Computed values

When TiNaRbF6 (No. 216) is calculated with PBE (remark: doubtful), the hole mass (harmonic mean over directions) is 5.521 m_e.